- Tl4Cl7 (R-3m, No. 166), pressure: 4 GPa: r2SCAN directionally averaged hole effective mass (harmonic mean) 1.603 mₑ
- LaYBr3Cl3 (P-6, No. 174), +0.75% equibiaxial strain in (0001): PBE (remark: doubtful) directionally averaged hole effective mass (harmonic mean) 1.028 mₑ
- Cs2AlGaS4 (C2), -2.4% biaxial strain in the (001) plane: MS2 directionally averaged hole effective mass (harmonic mean) 2.077 mₑ, total energy per atom referenced to zero strain 4.793 meV atom⁻¹, mean biaxial stress (tension positive) -0.817 GPa
- 2H-SiC (P63mc), +1.5% shear strain between [1-100] and [0001]: PBEsol directionally averaged hole effective mass (harmonic mean) 0.706 mₑ, total energy per atom referenced to zero strain 1.090 meV atom⁻¹, shear stress σ_s 2.248 GPa; vs experiment: unstrained SiC (phase not stated): hole mass = 1 m_e
- BTO (BaTiO3) (C2221, No. 20): WC directionally averaged hole effective mass (harmonic mean) 1.761 mₑ
- LiBi2NbO6 (Pm, No. 6), +1% equibiaxial strain in (010): PBE directionally averaged hole effective mass (harmonic mean) 2.454 mₑ
- AlInN2 (P-4m2, No. 115), lattice parameters set to AlGaN2 values: r2SCAN directionally averaged hole effective mass (harmonic mean) 0.496 mₑ
- Al4P3As (Amm2, No. 38): WC directionally averaged hole effective mass (harmonic mean) 0.292 mₑ
- GaAlN2 (R-3m), at 12 GPa: PBEsol (remark: doubtful) directionally averaged hole effective mass (harmonic mean) 0.858 mₑ
- Hf2ZrGeO8 (Cm): mBJ (remark: doubtful) directionally averaged hole effective mass (harmonic mean) 8.236 mₑ
- Ga2AlN3 (Imm2), +2% uniaxial strain along [010]: r2SCAN+rVV10+SOC directionally averaged hole effective mass (harmonic mean) 0.594 mₑ, total energy per atom referenced to zero strain 4.070 meV atom⁻¹, uniaxial tensile stress (negative in compression) 5.872 GPa
- PbBi2TiO6 (R3, No. 146), biaxially strained by +2% in the (0001) plane, cell otherwise fixed: LDA directionally averaged hole effective mass (harmonic mean) 1.016 mₑ